* CoMoNbTi in Imm2, No. 44, (010) face, 4.3 Å film: DFT-r2SCAN density of states within about 0.2 eV of the Fermi level 1.422 states/eV per atom
* TiTe4, (110) film, about 14 Å thick, with Se for the outermost Te: vdW-DF2 density of states within about 0.2 eV of the Fermi level 0.342 states/eV per atom